Calculated properties

| Crystal | Space group | Case | Method | Remark | Result |
|---|---|---|---|---|---|
| ordered In₀.₈Ga₀.₂Sb | R-3m, no. 166 | - | MACE-MPA-0 (machine-learned potential) | - | VRH shear modulus G 18.06 GPa; Young's modulus E in the Hill approximation 47.96 GPa; second-order elastic constant C11 70.21 GPa; second-order elastic constant C12 28.98 GPa; second-order elastic constant C13 40.26 GPa; second-order elastic constant C33 58.64 GPa |
| Ge7Si5 | Pm | - | GFN1-xTB (tight binding) | - | atomic volume 23 Å3/atom |
| CrRh₂Ge | I4/mmm, no. 139 | - | HSE06 | - | largest single-site spin moment (m_max) 3.187 μB |
| C₄Cl₃CoO₄Si | R3, no. 146 | - | HSE06+D3 | - | atomic volume 20 Å3/atom |
| Cs₃AlF₆ | I4/mmm, no. 139 | - | vdW-DF-cx | - | harmonic mean of the directional hole effective masses 3.760 m_0 |
| ordered Sb₂SSe₁.₅Te₀.₅ | Pm, no. 6 | using the In₄S₂Se₃Te cell parameters | mTASK | - | 50th-percentile optical transition energy 2.841 eV |
| ordered K₀.₅Li₀.₅Sn₂Cl₅ | I422, no. 97 | at 1.5 gigapascals | r2SCAN | - | atomic volume 25 Å3/atom |
| NiMn₂TiO₆ | R3, no. 146 | - | PET-OMat-S (machine-learned potential) | - | atomic volume 11 Å3/atom |
| CdBe₄S₃Te₂ | Imm2, no. 44 | - | PET-OMAD-S (machine-learned potential) | - | VRH shear modulus G 35.30 GPa; Young's modulus E in the Hill approximation 90.57 GPa; ν_H 0.283; longitudinal sound velocity v_l (polycrystalline) 5.172 km s⁻¹; transverse elastic wave velocity in the polycrystal 2.845 km s⁻¹; Debye characteristic temperature from elastic data 353.6 K |
| PbGeAs₂ | P-4m2, no. 115 | - | vdW-DF | doubtful: it relaxed to a cell whose proportions differ from the given one's by over 8% | second-order elastic constant C44 -15.63 GPa |
| HfH₂Te₂ | C2/m, no. 12 | - | HSE06+D3(BJ) | doubtful: it includes the strain energy of another functional's geometry | ΔE_f -0.5 eV atom⁻¹ |
| galena (PbS) | - | (110)-plane biaxial strain: +0.5% | AM05 | - | lowest ω_opt(Γ) (< 0 if imaginary) 71.30 1/cm |
| C₂N₄O₄Te₃ | C2/c, no. 15 | -2.4% axial strain in the [010] direction | HSE06+D3 | - | atomic volume 19 Å3/atom |
| VRh₈ | I4/mmm, no. 139 | - | HSE06 | - | density of states N(E) averaged over approximately E_F ± 0.2 eV 0.704 states/eV per atom |
| defect chalcopyrite CdAl₂Se₄ | - | (001)-plane biaxial strain: +0.8% | PBEsol | - | strain-induced change in total energy 0.355 meV atom⁻¹; direction-averaged in-plane stress σ_ip (positive for tension) 0.318 GPa |
| HgCoC₄N₄Se₄ | I-4, no. 82 | (001)-plane biaxial strain: -1.6% | PBEsol+SOC | - | net spin moment 0.2 μB per atom |